{"compound": "TaSiC2", "space_group": "Cm, no. 8", "method": "HSE06", "mean density of states in a window of roughly ±0.2 eV centred on E_F [states/eV per atom]": 0.264}
{"compound": "W2MoCrN4", "space_group": "P-6m2, no. 187", "system": "neutral N vacancy (V_{N}) (next to 3 Cr and 3 W), 32-atom cell, from the pure elements", "method": "r2SCAN", "E_form [eV]": 0.96}
{"compound": "Ag2HgSnSTe3", "space_group": "Cm, no. 8", "system": "In dopant on a Hg site (In_{Hg}), 1 in 4", "method": "r2SCAN", "a-axis length [Å]": 8.894, "lattice parameter b [Å]": 9.009, "unit-cell edge length c [Å]": 7.699, "average of the 4 shortest interatomic distances from the doping site [Å]": 2.774, "relative variation of the volume per atom [%]": 0.869}
{"compound": "(1 0 0)-oriented SrCa2Ga2 surface", "space_group": "I4/mmm, no. 139", "system": "12.1 Å film", "method": "r2SCAN", "mean density of states in a window of roughly ±0.2 eV centred on E_F [states/eV per atom]": 0.757}
{"compound": "Ca6HfSe5S3", "space_group": "Fmm2", "method": "PBEsol", "calculated band gap [eV]": 1.82}
{"compound": "MgIrCu2", "space_group": "P4/mmm, no. 123", "method": "MS1", "mean density of states in a window of roughly ±0.4 eV centred on E_F [states/eV per atom]": 0.488}
{"compound": "(0 0 1)-oriented Rb4OBr2 surface", "space_group": "I4/mmm, no. 139", "system": "8.5 Å film", "method": "MACE-MPA-0 (machine-learned potential)", "specific surface energy [J m⁻²]": 0.12}
{"compound": "HfSnO4", "space_group": "I-4m2, no. 119", "system": "Nb dopant on a Hf site (Nb_{Hf}), 1 in 5", "method": "SevenNet-0 (machine-learned potential)", "substitution energy [eV]": 3.10}
{"compound": "(0 1 0)-oriented Ba2BiSbO6 surface", "space_group": "C2/m, no. 12", "system": "9.0 Å film", "method": "SevenNet-0+D3(BJ) (machine-learned potential)", "specific surface energy [J m⁻²]": 1.13}
{"compound": "Cs2NiCl5", "space_group": "I4mm", "method": "LDA", "volume [Å3/atom]": 28.8}
{"compound": "La3Bi2Te", "space_group": "P-3m1", "system": "neutral Te vacancy, 24-atom cell, from the pure elements", "method": "HSE06", "remark": "doubtful: it includes the strain energy of another functional's geometry", "E_form [eV]": 4.48}
{"compound": "Ca6Pt5Ag", "system": "(010) film, about 7 Å thick ({110} on the underlying cubic axes), with Sr for the outermost Ca", "method": "r2SCAN", "remark": "doubtful", "mean density of states in a window of roughly ±0.2 eV centred on E_F [states/eV per atom]": 0.204}
{"compound": "CsPbInCl6", "space_group": "P312, no. 149", "system": "Al dopant on a Pb site (Al_{Pb}), 1 in 6", "method": "r2SCAN", "total magnetization of the cell [μ_B]": 1.001, "highest spin magnetic moment among all atomic sites [μ_B]": 0.144}
{"compound": "SrAl2Te4", "space_group": "Cccm, no. 66", "system": "neutral Te vacancy (V_{Te}) (site 2 of 2), 28-atom cell, from the pure elements", "method": "PBEsol", "E_form [eV]": 2.49}
{"compound": "In2Al4AsSb5", "space_group": "P1, no. 1", "system": "neutral Al vacancy (V_{Al}) (site 1 of 4), 24-atom cell", "method": "r2SCAN", "average outward breathing displacement of the defect's nearest neighbours [Å]": -0.171, "greatest distance moved by any host atom [Å]": 0.387}
{"compound": "MgGaAlO4", "space_group": "Cm, no. 8", "system": "neutral Mg antisite on the Ga site (Mg_{Ga}), 28-atom cell", "method": "vdW-DF-cx", "total magnetization of the cell [μ_B]": 0.999, "highest spin magnetic moment among all atomic sites [μ_B]": 0.233}
{"compound": "TaW3S2Se6", "space_group": "Pmm2, no. 25", "system": "neutral Se vacancy (V_{Se}) (site 1 of 3), 24-atom cell", "method": "r²SCAN+rVV10", "average outward breathing displacement of the defect's nearest neighbours [Å]": -0.066, "greatest distance moved by any host atom [Å]": 0.098}
{"compound": "(1 0 1)-oriented Ba5O4 surface", "space_group": "I4/m, no. 87", "system": "9.3 Å film", "method": "MACE-MPA-0 (machine-learned potential)", "specific surface energy [J m⁻²]": 0.06}
{"compound": "Mo5Sn", "space_group": "Cmmm", "method": "SCAN", "mean density of states in a window of roughly ±0.4 eV centred on E_F [states/eV per atom]": 0.795}
{"compound": "Ba2Ag", "space_group": "P-3m1", "system": "(10-10) surface, 8.2 Å film", "method": "r2SCAN", "specific surface energy [J m⁻²]": 0.42}
{"compound": "Ti10Ga3As3", "space_group": "P-62m, no. 189", "system": "neutral native Ti interstitial (Ti_{i}), 48-atom cell", "method": "HSE12", "mean density of states in a window of roughly ±0.4 eV centred on E_F [states/eV per atom]": 0.399}
{"compound": "Hf3W3C4Si2", "space_group": "P3m1, no. 156", "system": "Nb dopant on a Hf site (Nb_{Hf}) (site 2 of 3), 16.7% Nb", "method": "MS2", "mean density of states in a window of roughly ±0.4 eV centred on E_F [states/eV per atom]": 0.418}
{"compound": "MgRh2In", "space_group": "Fm-3m", "system": "Ag substituting for Mg, 12.5% Ag", "method": "LDA", "mean density of states in a window of roughly ±0.4 eV centred on E_F [states/eV per atom]": 0.440}
{"compound": "(1 0 0)-oriented Fr2AsOF5 surface", "space_group": "I4mm, no. 107", "system": "12.7 Å film", "method": "HSE06", "calculated minimum direct band gap [eV]": 5.052}